Calculated properties

hydroxylated anatase TiO₂(001) surface (4.7 terminal OH/nm²), surface Ti atom (bonded to 6 O; 1.5 Å below the adsorbate-free surface's top heavy atom) beside intact adsorbed SiHCl3, coverage = 0.78/nm2 | HSE06 ΔSCF on r²SCAN+rVV10 geometries (remark: its lab check passed, but had no case like this; the real surface's full reconstruction is left out; its calibration, in a metal, may not carry over; less sure for a transition metal in a compound) | Ti 2p3/2 core-level binding energy (CLBE, from the surface's pre-adsorption vacuum level, aligned to one measured peak): 463.63 eV
clean TiN(100) slab, surface Ti atom (bonded to 5 N, and to Si of the adsorbate; level with the adsorbate-free surface's top heavy atom) beside intact adsorbed SiH3, coverage = 0.86/nm2 | r²SCAN ΔSCF on r²SCAN+rVV10 geometries (remark: its lab check passed, but had no case like this; its calibration, in a metal, may not carry over) | binding energy of the Ti 2p3/2 photoemission line (zero at the Fermi level, calibrated using one measured line): 454.86 eV
bare C54-phase TiSi₂(001), surface Ti atom (bonded to 8 Si, and to Br of the adsorbate; 0.1 Å above the adsorbate-free surface's top heavy atom; one of 2 alike) beside reacted Br2 (split into 2 × Br (on Ti)), coverage = 0.64/nm2 | PBEsol ΔSCF on r²SCAN+rVV10 geometries (remark: its lab check passed, but had no case like this; the thin slab distorts; the surface is metastable, as it has a lower form; its calibration, in a metal, may not carry over; other products may be lower) | binding energy of the Ti 2p3/2 photoemission line (zero at the Fermi level, calibrated using one measured line): 454.18 eV
clean (111) surface of platinum, Ti atom (in Cl3Ti; bonded to 3 Cl, and to 3 Pt of the surface) of the adsorbed product of the step TiCl4 → TiCl3* + Cl*, coverage = 0.94/nm2 | RPBE ΔSCF on r²SCAN+rVV10 geometries (remark: its lab check passed, but had no case like this; the program warned about the relaxation's electronic state; its calibration, in a metal, may not carry over; the product may have lower forms; less sure for a transition metal in a compound) | binding energy of the Ti 2p3/2 photoemission line (zero at the Fermi level, calibrated using one measured line): 455.38 eV
monoclinic HfO₂(010) sandwiched between TiN(001) electrodes, Ti atom (bonded to 5 N at 2.05 to 2.12 Å; 2.3 Å from the defect's centre; in the electrode's outer plane) at an O vacancy (2.2 Å into the monoclinic HfO2(010) from the electrode's outer plane) in a stack | r²SCAN ΔSCF (remark: atoms' shifts narrowly missed their lab check; one small model of the interface; the stack has a lower, rebuilt form) | Ti 2p3/2 CEBE (zero at E_F, scale calibrated to one measured line): 455.11 eV | Ti 2p core-level shift (CLS) referenced to the mean binding energy within the electrode in the absence of the defect: 0.02 eV
clean (110) surface of tungsten, Ti atom (in I3Ti; bonded to 3 I, and to 4 W of the surface) of reacted TiI4 (split into I3Ti (on W) and I (on W)), coverage = 0.88/nm2 | r²SCAN ΔSCF on r²SCAN+rVV10 geometries (remark: its lab check passed, but had no case like this; its calibration, in a metal, may not carry over; other products may be lower; less sure for a transition metal in a compound) | binding energy of the Ti 2p3/2 photoemission line (zero at the Fermi level, calibrated using one measured line): 454.08 eV
clean (111) surface of copper, Ti atom (bonded to 4 O, and to Cu of the surface) of intact adsorbed Ti(OMe)4, coverage = 1.14/nm2 | PBEsol ΔSCF on r²SCAN+rVV10 geometries (remark: its lab check passed, but had no case like this; its calibration, in a metal, may not carry over; less sure for a transition metal in a compound) | binding energy of the Ti 2p3/2 photoemission line (zero at the Fermi level, calibrated using one measured line): 456.05 eV
clean (0001) surface of ruthenium, Ti atom (bonded to 4 I, and to Ru of the surface) of intact adsorbed TiI4, coverage = 0.99/nm2 | r²SCAN ΔSCF on r²SCAN+rVV10 geometries (remark: its lab check passed, but had no case like this; partly dissociated, with a bond stretched by over 18%; its calibration, in a metal, may not carry over; at best metastable, as a reacted form is lower; less sure for a transition metal in a compound) | binding energy of the Ti 2p3/2 photoemission line (zero at the Fermi level, calibrated using one measured line): 454.31 eV